Within r2SCAN+rVV10, a free-standing (001) slab of tetragonal (P42/nmc) HfO2 with 6 cation layers (indexed with a = 3.6 Å, b = 3.6 Å, c = 5.2 Å, clean slab biaxially strained by -3%) (remark: not checked against measurements; it may have no barrier to the lower form; only metastable) is found to have a tensile surface stress along the 4.89 Å in-plane lattice vector (compression negative) of 4.32 N/m, a surface stress component perpendicular to the 4.89 Å axis (positive in tension) of 4.32 N/m and a magnitude of the surface stress f_xy (x along the 4.89 Å cell edge) of 6.16 N/m.